We ran r²SCAN+SOC on Fe6Ga6Sc (space group Immm) and found that its orbital moments (spins along a, Sc) is -0.014 μB and its orbital moments (spins along c, Sc) is -0.016 μB.
When RbHgCl3 (space group C2/m) is calculated with r²SCAN+rVV10, the quadrupole coupling size (Hg) is 242 MHz and the highest NQR line (Hg) is 139 MHz.
When the 189Os Mössbauer effect in N6OOs2Sr6 (space group R-3) is calculated with r2SCAN, the quadrupole coupling (Os) is 24.14 mm/s, the field gradient Vzz (Os) is 33.9 ×10²¹ V/m² and the field gradient's asymmetry (Os) is 0.00.
We ran r2SCAN on AgZnPS4 (space group I-4) and found that its rms displacement at 298 K (S, c) is 0.130 Å and its rms displacement at 298 K (S, perpendicular to c) is 0.112 Å.